First-principles data

We ran GGA-PBE on Cu$_{2}$SnS$_{3}$ (dicopper tin trisulfide) (Cc) (-3% biaxial strain in the (001) plane) and found that its strain energy is 15.52 meV per atom and its average in-plane stress (tensile positive) is -3.958 GPa.